Computed values

r2SCAN+U run on tetragonal Cl6 Cu1 Ni1 Tl2 in I4/mmm finished: magnitude of m_s(Cu) with SOC = 0.50 μB, magnitude of m_s(Ni) with SOC = 1.61 μB, total spin magnetic moment with spin-orbit coupling = 1.00 μB per formula unit
r2SCAN+rVV10 run on monoclinic Br1 Ho1 I2 in C2/m finished: intralayer electron effective mass = 0.93 m_e, m_e* (DOS) = 2.2 m_e, conduction-band effective DOS at 300 K = 8e+19 per cm³, energy separation to the next conduction band = 0.05 eV, hole mass = 1.1 m_e, hole effective mass parallel to the layers = 1.3 m_e